Simulation summary

## clean W(110), reaction [C6H5N]H* + Ta(NMe2)5 → [C6H5N]Ta(NMe2)4* + HNMe2 (Ta(NMe2)5 = pentakis(dimethylamido)tantalum) at a full inhibitor layer of aniline (bound by aniline → C6H6N* + ½ H2; 2.7 per nm²), 1.48 nm² cell
r2SCAN+rVV10 results
Bader charge of the reacting H atom at the transition state: 0.48 e
Bader charge of the reacting Ta atom at the transition state: 2.72 e

## wurtzite CoO(0001) with 5.7 bridging OH per nm² (a model of cobalt's native oxide), reaction C2H5O* + H2O → EtOH + OH* at a full inhibitor layer of ethanol (bound by EtOH + OH* → C2H5O* + H2O; 5.7 per nm²), 1.40 nm² cell
r2SCAN+rVV10 results
remark: the reference surface relaxed to a lower form
Bader charge of the reacting H atom at the transition state: 0.64 e

## amorphous-like RuO2 layer on Ru(0001) with 3.8 surface OH per nm² (modelling Ru's native oxide), reaction O-H* + MoO2Br2 → O-MoOBr2(OH)*, 1.57 nm² cell
r2SCAN+rVV10 results
remark: a structure isn't fully relaxed; one patch of a glass that a learned potential made; other bonds change too
Bader charge of the reacting H atom at the transition state: 0.65 e
Bader charge of the reacting Mo atom at the transition state: 2.50 e

## a-Si3N4 with 4.3 NH2/nm² and 4.3 NH/nm², reaction [C9H21NO3Si]H* + Hf(NMe2)4 → [C9H21NO3Si]Hf(NMe2)3* + HNMe2 (Hf(NMe2)4 = tetrakis(dimethylamido)hafnium) at a full inhibitor layer of (3-aminopropyl)triethoxysilane (bound by APTES → SiC9H22NO3* + H*; 1.7 per nm²), less one molecule per cell,, 1.16 nm² cell
r2SCAN+rVV10 results
remark: one patch of a glass that a learned potential made; the slab has a lower form
Bader charge of the reacting H atom at the transition state: 0.47 e
Bader charge of the reacting Hf atom at the transition state: 2.43 e

## amorphous HfO2 with 6.7×10¹⁴ OH/cm², reaction [C6H4FN]H* + Hf(NMe2)4 → [C6H4FN]Hf(NMe2)3* + HNMe2 (Hf(NMe2)4 = tetrakis(dimethylamido)hafnium) at a full inhibitor layer of FC6H4NH2 (bound by FC6H4NH2 + OH* → C6H5NF* + H2O; 3.3 per nm²), less one molecule per cell,, 1.19 nm² cell
r2SCAN+rVV10 results
remark: one patch of a glass that a learned potential made
Bader charge of the reacting H atom at the transition state: 0.45 e
Bader charge of the reacting Hf atom at the transition state: 2.44 e

## amorphous Al2O3 with 7.2×10¹⁴ OH/cm², reaction O-H* + MoO2(acac)2 → O-MoO2(acac)* + Hacac (MoO2(acac)2 = bis(acetylacetonato)dioxomolybdenum) at a full inhibitor layer of acetylacetone (enol) (bound by Hacac + OH* → C5H7O2* + H2O; 3.6 per nm²), less one molecule per cell,, 1.11 nm² cell
r2SCAN+rVV10 results
remark: one patch of a glass that a learned potential made; the inhibitors move aside, over an unknown barrier; the slab has a lower form
Bader charge of the reacting H atom at the transition state: 0.66 e
Bader charge of the reacting Mo atom at the transition state: 2.77 e

## clean Ru(0001), reaction [C5H6O2]H* + Ru(acac)2(CO)2 → [C5H6O2]Ru(acac)(CO)2* + Hacac (Ru(acac)2(CO)2 = bis(acetylacetonato)dicarbonylruthenium) at a full inhibitor layer of acetylacetone (enol) (bound by Hacac → C5H7O2* + ½ H2; 2.5 per nm²), 1.57 nm² cell
r2SCAN+rVV10 results
remark: an unconfirmed saddle
Bader charge of the reacting H atom at the transition state: 0.62 e
Bader charge of the reacting Ru atom at the transition state: 1.36 e